First-principles data

InAs, Sn-for-As substitution (SnAs), charge +1, 2 unpaired electrons; HSE06 (remark: rough, as its electronic state depends on the k-points); Sn self-force constant along the softest principal axis 5.3 eV/Å²; on-site force constant of Sn along the intermediate principal axis 5.3 eV/Å²; on-site force constant of Sn along the stiffest direction 9.4 eV/Å²